{"formula": "Ru self-diffusion in bulk Ru", "xc": "RPBE", "remark": "the same calculation in r2SCAN missed its lab check", "formation energy of the Ru vacancy [eV]": 2.72, "formation energy of the Ru self-interstitial [eV]": 8.12}